At the r2SCAN ΔSCF on r2SCAN+rVV10 geometries level, a surface Ir atom (bonded to 9 Ir, and to C of the adsorbate; 1.1 Å below the adsorbate-free surface's top heavy atom) beside intact adsorbed (1,3-cyclohexadiene)(methylcyclopentadienyl)iridium on O-covered Ir(111) (0.25 ML, fcc sites, 2×2) (0.98 nm⁻² coverage) (remark: its lab check passed, but had no case like this; partly dissociated, with a bond stretched by over 18%; a bond of the surface opens) shows a core-level Ir 4f7/2 binding-energy shift (relative to the substrate's own line) of -0.42 eV and a final-state (screening) part of the Ir 4f7/2 shift (relative to the substrate's own line) of 0.10 eV.